First-principles data

InMe3 adsorbed on GaN(0001), with three Cl for every four top Ga atoms, coverage 0.95 × 10¹⁴ cm⁻², molecular state / r2SCAN+rVV10 (remark: partly dissociated, with a bond stretched by over 18%; the slab has an unscreened polarization field; a bond of the surface opens) / substrate deformation energy E_def,sub 1.96 eV / adsorbate strain energy (distortion/interaction analysis) 2.02 eV / adsorbate-slab interaction energy, excluding deformation energies -5.19 eV / non-local van der Waals contribution to the adsorption energy -0.42 eV